Computed values

| Compound | Case | Theory | Remark | Result |
|---|---|---|---|---|
| amorphous mixed oxide of indium, gallium and zinc in the atomic proportions 5:1:6 | Zn atom (bonded to 5 O; 3.98 Å from the defect) at an O vacancy (charge +2; the missing O was bonded to 2 In and 2 Zn; nearest metals Zn at 2.3 Å, In at 2.4 Å, Zn at 2.5 Å, In at 2.6 Å and Zn at 3.0 Å) | LAK on r²SCAN geometries | such values missed their lab check; a learned potential made the glass | C_Q(⁶⁷Zn) -17.7 MHz |
| (OH + H)/Si(100)-(2×1) (one pair per dimer, all OH on one side of the row) | surface Si atom (bonded to O and 2 Si, and to O of the adsorbate; 1.4 Å below the adsorbate-free surface's top heavy atom) beside reacted acetic acid (inserted into a surface Si-Si bond), coverage 0.85 × 10¹⁴ cm⁻² | r²SCAN on r²SCAN+rVV10 geometries | other products may be lower | ground-state QTAIM charge of Si 1.53 e; atoms-in-molecules (AIM) charge on Si with the core vacancy present and its charge counted 0.85 e |